Computed values

[r2SCAN with HSE06 band edges] gamma-BiB3O6, Be replacing B, Wyck. 4e, frac. coords 0.32 0.66 0.79, defect's lowest-energy growth limit (remark: further charges may be stable): defect formation energy at the valence band maximum (q = +1) = 1.88 eV, defect formation energy at the valence band maximum (q = 0) = 1.57 eV, defect formation energy at the valence band maximum (q = -1) = 2.66 eV